First-principles data

At the HSE06 level, Sc-site Mg (Mg$_{\mathrm{Sc}}$) (site 1 of 3) in Sc$_{6}$GaN$_{7}$ (space group I4/mmm) (dopant: Mg, 16.7%) shows a calculated width of the largest electronic gap close to E$_{F}$ of 0.917 eV and a calculated E$_{LUMO}$ − E$_{HOMO}$ of 0.000 eV. According to r2SCAN, the ordered Cd$_{0.6}$Hg$_{0.4}$S$_{0.4}$Te$_{0.6}$ (010) surface (space group Cm) (film thickness 8.8 Å) has a valence band maximum below the vacuum level of 5.63 eV. At the r2SCAN level, Si-site Sb (Sb$_{\mathrm{Si}}$) in SrRh$_{2}$SiGe (space group Cmme) (substitution level 1/6) shows a lattice parameter along the a axis of 6.061 Å, a b lattice parameter of 6.061 Å, a unit-cell parameter c of 10.04 Å, a mean dopant-site bond length (CN = 5) of 2.628 Å and a change in average atomic volume of 2.170 %. According to HSE06, ordered LaAs$_{0.5}$Sb$_{0.5}$ (space group P6$_{3}$/mmc) has a DOS within ~0.2 eV of E$_{F}$ of 0.076 states/eV per atom. According to PBEsol, Ge-site Al (Al$_{\mathrm{Ge}}$) (6-fold site) in Ca$_{3}$Mg$_{4}$Ge$_{4}$ (space group C2/m) (substitution level 1/12) has a DOS within ~0.4 eV of E$_{F}$ of 0.225 states/eV per atom. According to r2SCAN, Pb$_{4}$SeS$_{2}$ (space group C2/m) has a DOS within ~0.4 eV of E$_{F}$ of 0.349 states/eV per atom and an alloy formation enthalpy from the R$\bar{3}$m parent compounds Pb$_{4}$S$_{3}$ and Pb$_{4}$Se$_{3}$ of 1.291 meV per atom. According to r2SCAN, Hf$_{3}$GeO$_{8}$ (space group P2) has a mean atomic volume of 11.3 A^3/atom. At the PBEsol level, Sc$_{2}$Rh$_{4}$ZnSn (space group R$\bar{3}$m) shows a lowest optical-branch frequency at the BZ center (negative for an imaginary mode) of 114.0 cm⁻¹. According to HISS, the (110) surface of In3NP2 (space group Cmc21) (7.7 Å film) has an electron affinity of 3.87 eV. At the MACE-MPA-0 (machine-learned potential) level, LaCrCl$_{3}$F$_{3}$ (space group Fmm2) shows a maximum phonon frequency at Γ (simulation cell) of 503.4 cm⁻¹. According to SG4, LaAgF$_{4}$ (space group P4/mmm) (remark: doubtful) has a reciprocal of the direction-averaged inverse hole effective mass of 8.023 m_0. According to HSE06+D3(BJ), a neutral W vacancy defect (Vac$_{\mathrm{W}}$) in WSSe (space group Pnma) (simulation box of 24 atoms) (remark: doubtful: the k-mesh, or the interpolation on it, may be too coarse) has a calculated E$_{LUMO}$ − E$_{HOMO}$ of 0.000 eV. At the r2SCAN level, the NiAlNO (100) surface (space group P4/nmm) (film thickness 5.3 Å) shows a surface formation energy of 0.99 J/m^2. According to HSE12, Ni-site Pt (Pt$_{\mathrm{Ni}}$) in a sheet of Sn$_{2}$NiF$_{6}$ (substitution level 1/4) (remark: doubtful: a missing or small moment may come from starting with too little spin, or none) has a total spin magnetic moment of the cell of 4 Bohr magnetons. At the r2SCAN level, the SnAu (110) surface (space group Pm$\bar{3}$m) (film thickness 9.9 Å) shows a vacuum work function of 4.35 eV. At the r2SCAN+SOC level, a neutral Ge vacancy defect (Vac$_{\mathrm{Ge}}$) in Y$_{2}$Zn$_{6}$Ge$_{3}$ (space group P31m) (simulation box of 33 atoms) shows a DOS within ~0.4 eV of E$_{F}$ of 0.243 states/eV per atom. According to r2SCAN, neutral Hf on the Fe site (Hf$_{\mathrm{Fe}}$) (site 2 of 3) in Hf$_{6}$Fe$_{5}$Ni (space group Immm) (simulation box of 24 atoms) has a DOS within ~0.4 eV of E$_{F}$ of 0.787 states/eV per atom. At the PBEsol level, a sheet of NiTa2Se6 (space group C2/m) (1 layer) shows a vacuum work function of 5.31 eV. According to HSE06, Au-site Mg (Mg$_{\mathrm{Au}}$) in B11 TiAu (substitution level 1/16) (remark: doubtful: it includes the strain energy of another functional's geometry) has a substitution energy of 0.61 eV. At the r2SCAN level, neutral Sb on the Sc site (Sb$_{\mathrm{Sc}}$) (next to 4 Sb and 2 Se) in Sc$_{4}$Sb$_{3}$Se (space group Cmmm) (simulation box of 32 atoms) shows a DOS within ~0.4 eV of E$_{F}$ of 0.331 states/eV per atom. At the PET-OMAD-S (machine-learned potential) level, the Au$_{2}$In (100) surface (space group Cmc2$_{1}$) (film thickness 6.6 Å) (remark: doubtful: the cells may differ in a second way, such as a distortion that only some of them made, so their differences needn't come from the stated change) shows a surface formation energy of 0.96 J/m^2. At the HSE06 level, the EuFeO$_{3}$ (100) surface (space group Pnma) (film thickness 5.3 Å) (remark: not the ground state; doubtful: it includes the strain energy of another functional's geometry) shows a surface formation energy of 0.80 J/m^2. According to PBEsol, Ba3In4Ge2 (space group C2/m) has a bulk modulus B$_{0}$ of 33 GPa. According to PBEsol, neutral interstitial C (C$_{\mathrm{i}}$) in Sc$_{2}$VPt$_{9}$ (space group P4/mmm) (simulation box of 24 atoms) has a DOS within ~0.4 eV of E$_{F}$ of 0.616 states/eV per atom, an electron spin polarization in an energy window around E$_{F}$ of 16.71 % and a maximum atom-resolved spin moment of 0.470 Bohr magnetons.